Calculated properties

With PBEsol, we obtain for monoclinic Mg3CdZn2O6 in Cm a calculated E_g^dir of 1.387 eV.